Computed values

TiTaRu2 (Fm-3m) / DFT-LDA / V/N: 14.5 Å3/atom
Si5C3 (No. 6), at 3 GPa / r2SCAN meta-GGA / V/N: 11.4 Å3/atom